Compound	System	Functional	Remark	Result
amorphous form of AlF3	reaction Al(CH3)* + F* + CH4(g) → Al(CH3)2* + HF(g) at a top Al atom (originally bonded to 5 F), 1.39 nm² slab cell	HSE06-D3(BJ)//r2SCAN+rVV10	not checked against measurements; a state may be metastable; one site of one small amorphous model	reaction energy of the ligand's uptake 2.86 eV
isolated system of one neutral neon atom and one neutral ruthenium atom	for the lowest-energy unrestricted determinant found	scalar-relativistic ωB97M-V	unlike r2SCAN's	net number of unpaired spins (1.8 Å apart) 2
amorphous-phase InGaZnO4	Ga atom (bonded to 5 O; to 6 O without the defect; 2.32 Å from the defect) at an O vacancy holding two H (charge 0; as two H on metals; the missing O was bonded to 2 In, 1 Ga and 1 Zn; nearest metals In at 2.1 Å, Zn at 2.2 Å, Ga at 2.3 Å, In at 2.6 Å and Zn at 3.0 Å)	r2SCAN	such values missed their lab check; a learned potential made the glass	quadrupole coupling C_Q of ⁷¹Ga 20.9 MHz; field-gradient asymmetry η 0.39
isolated system of one neutral tellurium atom and one neutral lead atom	lowest-lying state found, rV(r)/(Z_1Z_2) in atomic units	scalar-relativistic r2SCAN	not checked against measurements	screening function (0.9 Å apart) 0.00865; screening function (1 Å apart) 0.00610; screening function (1.1 Å apart) 0.00429
CH2NH adsorbed on the Al/Sc-terminated Al3Sc(111) surface	-	RPBE//rev-vdW-DF2	the same calculation in rev-vdW-DF2 missed its lab check	adsorption energy (negative if bound) -1.31 eV; formation energy (against CH4(g), NH3(g) and H2(g)) 1.15 eV
isolated system of one neutral palladium atom and one neutral gold atom	pair energy minus the sum of the isolated-atom energies, lowest state found	scalar-relativistic LDA	not checked against measurements	interaction energy (1.5 Å apart) 28.11 eV; interaction energy (1.6 Å apart) 16.78 eV; interaction energy (1.8 Å apart) 4.591 eV; interaction energy (2 Å apart) -0.359 eV; interaction energy (2.2 Å apart) -2.101 eV; interaction energy (2.4 Å apart) -2.474 eV
amorphous Si3N4 with 4.3 NH2 and 4.3 NH per 100 Å² of surface	reaction [C2H3O2]* + Mo(cht)(CO)3 → [C2H3O2]Mo(cht)(CO)2* + CO (Mo(cht)(CO)3 = tricarbonyl(cycloheptatriene)molybdenum) at a full inhibitor layer of acetic acid (bound by AcOH + NH2* → C2H3O2* + NH3; 4.3 per nm²), less one molecule per cell,, 1.16 nm² supercell, gas pressure 10 Pa	transition-state theory on ωB97M-V//r2SCAN+rVV10	not checked against measurements; an unconfirmed saddle; its edge-sharing tetrahedra may be unusually reactive; one patch of a glass that a learned potential made; the slab has a lower form; with estimated vibrations	Arrhenius activation energy of the reaction from the adsorbed state (250 °C) 1.46 eV; log10 of the rate constant of the reaction from the adsorbed state in s⁻¹ (250 °C) -1.4; log10 of the reverse rate constant in s⁻¹ (250 °C) 4.5; log10 of the reaction probability per collision (250 °C) -11.2
C dopant at the coincidence-site-lattice interface between Cu(111) and two stacked graphene sheets	1 solute atom/0.66 nm², supercell matching 12:13 surface cells, rotation θ = 16.1°, ε(graphene) = -1.5%, -1.5%	rev-vdW-DF2	the same calculation in r2SCAN missed its lab check; an idealized interface, with no sites tried inside the graphene	Rice-Wang change in the work of separation per solute atom (negative if embrittling) (solute on the Cu fracture surface) -0.02 eV
gas-phase reaction Ru(C2H5)Cp(CO)2 + cyclo[CH2SiH2CH2SiH2] → Ru(CH2SiH2CH2SiH2CH2CH3)Cp(CO)2	second reactant: a molecular model of a carbosilane ring of two Si; surface modeled: a low-k organosilicate	ωB97M-V//ωB97X-D3(BJ)	not checked against measurements	reaction enthalpy at 298 K -88.9 kJ/mol; Gibbs energy of reaction at 100 °C and 1 bar -23.7 kJ/mol; Gibbs energy of reaction at 200 °C and 1 bar -5.0 kJ/mol; Gibbs energy of reaction at 300 °C and 1 bar 13.8 kJ/mol; Gibbs energy of reaction at 400 °C and 1 bar 32.7 kJ/mol
Ru substituting for Ni at the Σ9 (221)[1-10] symmetric tilt grain boundary in CsCl-type NiAl	energetically preferred site, 0.74 nm² of boundary area per solute atom	r2SCAN	-	shortest Ru-Al distance from the solute 2.47 Å; shortest Ru-Ni distance from the solute 2.70 Å; Bader charge of the Ru solute -3.22 e; Voronoi volume of the Ru solute 12.5 Å³
gaseous AlMeCl	name: chloro(methyl)aluminium	r2SCAN-D4//ωB97X-D3(BJ)	-	adiabatic ionization energy 7.06 eV
polar o-Hf0.5Zr0.5O2 with 6.25% of the cations replaced by Sc and 1.56% of the O sites left vacant as compensation	(001) film, 0% biaxial strain, Hf15Zr15Sc2O63 SQS cell, homogeneous polarization switching via Pbcm with O crossing the cation planes	r2SCAN+rVV10	this method missed its lab check; real films switch at far lower fields	intrinsic coercive field from the path's steepest slope (forward) 17.1 MV/cm; intrinsic coercive field from the path's steepest slope (backward) 16.7 MV/cm